r²SCAN+rVV10 predicts that Ba$_3$AgAs$_4$ [Immm, orthorhombic] has a mean interband ε2 from 800 to 2500 nm of 5.5.
r2SCAN gives CsC$_2$O$_2$ [C2/m, monoclinic] an electron mass (at 6° from the normal to the ab plane) of 5.9 m_e, an electron mass (along b) of 7.8 m_e and an electron mass (at 6° from a) of 9.2 m_e.
r²SCAN+U predicts that Li2Cr3NbO8 [P63mc] has a volume of 10.1 Å³ per atom.
r2SCAN predicts that LaFeSi [Pnma, orthorhombic] has a mean Bader charge (La) of 1.20 e, a mean Bader charge (Fe) of -0.14 e and a mean Bader charge (Si) of -1.06 e.
r2SCAN predicts that PaMoO5 [C2/c] has a distance to the next valence band of its spin of 0.18 eV.
r2SCAN gives Na3Cu(NO3)(P2O7)·3H2O [P21/m] a formation energy of -1.56 eV per atom.
HSE06 predicts that C13H15NO3 [Cc] has a calculated band gap of 4.85 eV.
r²SCAN+U+rVV10 shifted to the HSE06 gap predicts that MoC$_3$OS$_2$Cl$_7$ [Pc, monoclinic] has a calculated onset above band gap of 0.12 eV, an onset of direct absorption at 10 per μm of 3.22 eV, a direct absorption at 589 nm of 0.00 per μm and an efficiency of an ideal solar cell 0.5 μm thick by direct absorption of 8.7 %.
r2SCAN gives Y3Al4Si2 [P-62m] an elastic constant (C11) of 147 GPa, an elastic constant (C12) of 55.5 GPa, an elastic constant (C13) of 58.7 GPa, an elastic constant (C33) of 147 GPa and an elastic constant (C44) of 74.1 GPa.
r²SCAN shifted to the HSE06 gap gives K$_2$ZnSiO$_4$ [Pca2$_1$, orthorhombic] an onset of direct absorption at 1 per μm of 5.98 eV, a calculated onset above band gap of 0.51 eV, an onset of direct absorption at 10 per μm of 6.76 eV, a direct absorption at 589 nm of 0.00 per μm and an efficiency of an ideal solar cell 0.5 μm thick by direct absorption of 0.0 %.
r2SCAN gives YbGa$_4$Ge$_2$ [I4cm, tetragonal] an interband ε2 (0.5 eV) of 88, an interband ε2 (0.75 eV) of 60, an interband ε2 (1 eV) of 41, an interband ε2 (1.25 eV) of 33, an interband ε2 (1.5 eV) of 35 and an interband ε2 (2 eV) of 31.
r2SCAN predicts that LuPtIn [P-62m, hexagonal] has a quadrupole coupling size (In) of 95.3 MHz and a highest NQR line (In) of 15.5 MHz.
r2SCAN gives BaSrCa$_2$Zn [P4/mmm, tetragonal] (remark: metallic, and in good metals electrons carry most of the heat) an electronic thermal conductivity by Wiedemann Franz at 300 K of 8.5 W/(m K), a bulk over shear modulus of 1.77, a longitudinal sound speed of 3.34 km/s, a transverse sound speed of 1.89 km/s, a mean sound speed of 2.11 km/s, a Debye temperature of 176 K and a minimum lattice thermal conductivity of 0.31 W/(m K).
r²SCAN+rVV10 gives Na8As2Po [Immm] an electron density of states mass of 0.10 m_e, an effective density of conduction states at 300 K of 8.3e+17 per cm³, a distance to the next conduction band of 1.85 eV, a hole mass of 0.81 m_e, a hole density of states mass of 1.7 m_e and an effective density of valence states at 300 K of 5.5e+19 per cm³.
r²SCAN+rVV10 predicts that Tl$_2$TcBr$_5$Cl [I4mm, tetragonal] has an electron mass (in the ab plane) of 1.1 m_e and an electron mass (along c) of 5.4 m_e.
r2SCAN predicts that ScHf2Ru3 [P4/mmm] has a field gradient Vzz (Sc) of -0.24 ×10²¹ V/m², a field gradient's asymmetry (Sc) of 0.00, a quadrupole coupling size (Sc) of 1.26 MHz, a highest NQR line (Sc) of 0.269 MHz, a field gradient Vzz (Hf) of 0.96 ×10²¹ V/m² and a field gradient's asymmetry (Hf) of 0.00.